Simulation summary

Within GFN1-xTB (tight binding), a neutral Ge vacancy defect (next to 4 Ge) in ordered Ge$_{0.75}$Si$_{0.25}$ (P$\bar{4}$m2) (32 atoms/cell) is found to have a computed E$_{LUMO}$ − E$_{HOMO}$ of 0.000 eV.
Within r2SCAN meta-GGA, the Heusler AlMn$_{2}$V (110) surface (film 4.1 angstroms in thickness) (remark: doubtful) is found to have a WF of 4.55 eV.
Within DFT (PBE), CdHg3Se2Te2 (Cmm2) is found to have a computed electronic band gap of 0.00 eV.
Ag substituting for Zn in Zn2SiO4 (I-42d) (1 in 8) was studied in DFT (PBE), where its unit-cell parameter a equals 7.222 Å, its cell parameter along the c axis equals 6.512 Å, its average nearest-neighbor distance at the 4-coordinate dopant site equals 2.179 Å and its change in cell volume per atom equals 2.600 %.
minium (trilead tetraoxide) was studied in DFT (PBEsol), where its unit-cell parameter a equals 8.834 Å, its cell parameter along the c axis equals 6.670 Å, its mass density equals 8.748 g cm⁻³, its average nearest-neighbor distance ⟨d$_{NN}$⟩ equals 2.191 Å and its average nearest-neighbor distance around Pb (CN = 3) equals 2.234 Å. In the lab, it shows a = 8.815, c = 6.565 Å (minium) and a density of 9.05 g/cm³ (powder).
Within B3LYP, the Al$_{2}$InScN$_{4}$ (11$\bar{2}$0) surface (P3m1) (film 8.3 angstroms in thickness) is found to have a computed electronic band gap of 2.84 eV.
Within PW91, a 2D slab of Nb$_{2}$PdSeS$_{5}$ (remark: doubtful) is found to have a WF of 5.40 eV.
A neutral Zn vacancy defect (site 1 of 2) in ordered Mg$_{0.5}$Zn$_{0.5}$Te (R3m) (32 atoms/cell) was studied in r2SCAN meta-GGA (remark: doubtful: the moment doesn't fit the electron count, so bands are partly filled on this k-mesh), where its net μ$_{spin}$ per cell equals 1.888 Bohr magnetons and its maximum site-projected spin moment equals 0.213 Bohr magnetons.